Simulation summary

r2SCAN+rVV10 run on 2×1-reconstructed Si(001) with all other surface sites terminated by Cl, reaction AsH2C(CH3)3(g) → AsHC(CH3)3* + H* (dissociative adsorption) at the two atoms of one dimer (bare Si and bare Si), 2.36 nm² surface cell finished: outward dipole change Δμ per cell (TS − initial surface) = 0.76 e Å, net Hirshfeld charge on the reacting As centre at the saddle point = 0.21 e, net Hirshfeld charge on the reacting H centre at the saddle point = -0.02 e, change in the cell's outward dipole (with the products adsorbed, from the surface before the step) = 0.36 e Å
r2SCAN+rVV10 run on geminal-silanol-terminated α-quartz SiO2(0001) (9.7 OH nm⁻²), etch step (*O)2SiF2 + H2(g) → (*O)SiHF2 + *OH (H2 breaking the Si-O back bond), 1.44 nm² supercell finished: change in the slab's outward dipole per simulation cell from the unreacted surface to the products before desorption = 0.08 e Å
r2SCAN+rVV10 run on amorphous Si3N4 slab bearing 4.3 NH2 and 4.3 NH per square nanometer of surface, etch step (*N)3Si(NH2) + H2O(g) → (*N)2Si(NH2)(OH) + *NH (H2O breaking the Si-N back bond), at the silicon atom originally bound to nitrogen at 1.73, 1.73, 1.79 and 1.79 Å, with the 1.79 Å bond being cleaved, 1.16 nm² slab model (remark: its edge-sharing tetrahedra may be unusually reactive; one patch of a glass that a learned potential made; one site of one small amorphous model; the surface is metastable, as it has a lower form) finished: change in the slab's outward dipole per simulation cell from the unreacted surface to the products before desorption = 0.06 e Å
r2SCAN+rVV10 run on GaN(10-10) with coadsorbed OH (one on each surface Ga) and H (one on each surface N), etch step *NH + HF(g) → F (on 1 H) + *NH-H (HF splitting its H-F bond), 0.99 nm² supercell (remark: the path only exchanges a proton, and ends with the molecule whole) finished: dipole change Δμ per cell along the outward surface normal (TS minus starting surface) = 0.18 e Å